DFT results

bare TiN(100) vs. amorphous SiO$_{2}$ (4.1 OH nm⁻²), initial uptake of ZrCl4 after the inhibitor butanethiol (100 Pa; a layer with a one-molecule gap in each cell wherever it stays), precursor pressure of 10 Pa / transition-state theory on rev-vdW-DF2//r²SCAN+rVV10 (no better than guessing on published processes) (remark: this method missed its lab check on sticking probabilities; first steps on ideal surfaces, not a film's selectivity; one patch of a glass that a learned potential made; the slab has a lower form; this approach missed its lab check on selectivity; uptake on TiN(100) is rough) / log₁₀(r(TiN(100))/r(SiO$_{2}$)), T = 150 °C -16.9 / log₁₀(r(TiN(100))/r(SiO$_{2}$)), T = 250 °C -14.3 / log₁₀(r(TiN(100))/r(SiO$_{2}$)), T = 350 °C -12.2